First-principles data

With HSE06, we obtain for the (100) surface of ZrCoSi3 [Cmmm] (3.8 Å film) a computed band-gap energy of 0.0 eV. With MACE-MPA-0 (machine-learned potential), we obtain for neutral antisite Sn on the Te sublattice (site 1 of 3) in ordered Sn0.8Ge0.2Te [C2/m] (30-atom cell, from the pure elements) an energy of formation of 1.1 eV. Calculations on the cesium tin sulfide CsSnS3 [P-1] with HSE06 yield a cell parameter a of 6.793 Å, a unit-cell parameter b of 7.917 Å, a unit-cell parameter c of 7.621 Å, a volumetric mass density of 3.477 g cm⁻³, a mean nearest-neighbour (NN) spacing of 2.576 Å and a separation of the closest pair of atoms of 2.088 Å. Experiment gives it a density of 3.78 g/cm³ (triclinic, single crystal, calculated from X-ray cell). Calculations on a neutral Sb vacancy (site 1 of 2) in ordered Ga0.5Al0.5As0.75Sb0.25 [Cm] (48-atom cell) with HSE06 yield a computed highest occupied to lowest unoccupied eigenvalue gap of 0.000 eV. With HSE06+D3(BJ), we obtain for the copper aluminum indium selenide Cu3AlIn2Se6 [C2] a me* of 0.17 m_e. Calculations on the ordered In0.5Ga0.5S (001) surface [C2/c] (11.9 Å film) with MGGAC yield a CBM depth below vacuum of 3.7 eV. Calculations on Y2ScGa3O9 [P63] with r2SCAN yield a formation energy from the elements of -3.0 eV/atom. Calculations on a neutral La vacancy (next to 3 N and 3 O) in CLa6N2O3 [C2/m] (36-atom cell) with HSE06 yield a density of states within about 0.4 eV of the Fermi energy of 0.161 states/eV per atom. With r2SCAN, we obtain for a (010) slab of manganese iron boride MnFeB2 [Amm2] (4.3 Å film) a vacuum work function of 4.4 eV. With BEEF-vdW, we obtain for Bi incorporated on the Be sublattice in zinc-blende beryllium sulphide (3.7% Bi) (remark: doubtful: the moment doesn't fit the electron count, so bands are partly filled on this k-mesh) a total magnetic moment per cell of 0.538 Bohr magnetons and a maximum local spin moment of 0.100 Bohr magnetons. Calculations on the Ba-Rh-Co-Sn compound BaRhCoSn2 [P4/nmm] with HISS yield a computed band-gap energy of 0.0 eV. With vdW-DF2, we obtain for Zr incorporated on the Al sublattice (site 2 of 2) in calcium monoaluminate [P2_1/m] (1 in 8) (remark: doubtful: differences from other cells or methods may come from unequal k-meshes, smearings or other settings) a maximum local spin moment of 0.478 Bohr magnetons. Calculations on P incorporated on the As sublattice in AsCuGeS [R3m] (25% P) with PBEsol yield a density of states within about 0.4 eV of the Fermi energy of 0.121 states/eV per atom. Calculations on Cu incorporated on the Fe sublattice in iron cobalt sulfide FeCo2S4 [I4_1/amd] (1 in 4) with r²SCAN+rVV10 yield a density of states within about 0.4 eV of the Fermi energy of 0.623 states/eV per atom. Calculations on the (010) surface of PbSnSTe [P21/m] (6.5 Å film) with GW (G0W0@r²SCAN) yield a computed band-gap energy of 1.4 eV. With r2SCAN, we obtain for the barium palladium gold boride Ba2Pd6AuB [R-3m] a cell parameter a of 5.895 Å and a unit-cell parameter c of 19.97 Å.